Simulation summary

According to HSE06@PBE, a 2D sheet of HfSSe has a calculated Eg (direct) of 1.819 eV.